{"compound": "rhombohedral ReIrO6", "space_group": "R-3", "method": "r²SCAN", "volume [Å³/atom]": 12.0}
{"compound": "rhombohedral LiBiF6 (lithium hexafluorobismuthate)", "space_group": "R-3", "method": "PBE", "density [g/cm³]": 4.49, "energy above competing phases [meV/atom]": -97, "cohesive energy [eV/atom]": 3.56}